Computed values

Q: What does HSE give for CrAl3 (I4/mmm)?
A: The calculated VBM–CBM gap is 0.0 eV.

Task: estimate the r2SCAN+rVV10 result for monoclinic RuCuTlCl6 (P2_1).
Answer: calculated VBM–CBM gap 0.3 eV

Q: What does HSE give for orthorhombic InScGe (Cmcm)?
A: The calculated VBM–CBM gap is 0.0 eV.

Q: What does HSE give for triclinic C20H40N4P2 (P-1)?
A: The calculated VBM–CBM gap is 3.8 eV.

Task: estimate the HSE result for orthorhombic MgNa2I2Br2 (Cmmm).
Answer: calculated VBM–CBM gap 4.8 eV

Q: What does r²SCAN give for orthorhombic Rb2F3 (Cmc2_1)?
A: The calculated VBM–CBM gap is 1.1 eV.

Q: What does HSE give for monoclinic Sc4BBrCl4 (C2/m)?
A: The calculated VBM–CBM gap is 0.0 eV.

Q: What does r2SCAN+U give for CsFePuCl6 (C2)?
A: The calculated VBM–CBM gap is 2.0 eV.

Q: What does r²SCAN give for monoclinic In3Cr2Ti4C3 (C2/c)?
A: The calculated VBM–CBM gap is 0.0 eV.

Task: estimate the HSE result for tetragonal MnCuS2 (P-4m2).
Answer: calculated VBM–CBM gap 0.0 eV

Task: estimate the HSE result for trigonal MoW2Te2Se2S2 (P3m1).
Answer: calculated VBM–CBM gap 0.2 eV

Task: estimate the HSE result for monoclinic Gd4N2Se2S (C2/m).
Answer: calculated VBM–CBM gap 2.3 eV

Task: estimate the HSE result for C10H8Hg2N6S4 (C2/c).
Answer: calculated VBM–CBM gap 3.9 eV

Q: What does HSE give for monoclinic PdLa6Te5 (C2/m)?
A: The calculated VBM–CBM gap is 0.0 eV.

Q: What does r²SCAN give for monoclinic Mg2Ag2TeO6 (C2/m)?
A: The calculated VBM–CBM gap is 1.6 eV.

Task: estimate the HSE result for monoclinic C10H14N2O6 (C2).
Answer: calculated VBM–CBM gap 4.4 eV

Q: What does HSE give for tetragonal ordered In0.5Al0.5Te (I-42d)?
A: The calculated VBM–CBM gap is 1.6 eV.

Task: estimate the r²SCAN result for YCoRu2Ga4 (R-3m).
Answer: calculated VBM–CBM gap 0.0 eV

Q: What does HSE give for triclinic C14H8Br2N2O2Re (P-1)?
A: The calculated VBM–CBM gap is 1.4 eV.

Q: What does r2SCAN+U give for monoclinic Cd2CuK3F9 (C2/m)?
A: The calculated VBM–CBM gap is 2.6 eV.

Q: What does HSE give for cubic calcium nitride fluoride (Ca2NF) (Fd-3m)?
A: The calculated VBM–CBM gap is 3.0 eV.

Q: What does HSE give for rhombohedral neodymium triformate (Nd(HCO2)3) (R3m) (remark: 4f levels left out)?
A: The calculated VBM–CBM gap is 6.0 eV.

Task: estimate the HSE result for orthorhombic SnCo2 (Pnma).
Answer: calculated VBM–CBM gap 0.0 eV

Q: What does HSE give for monoclinic lanthanum(III) tungstate (La2W3O12) (C2/c)?
A: The calculated VBM–CBM gap is 5.3 eV.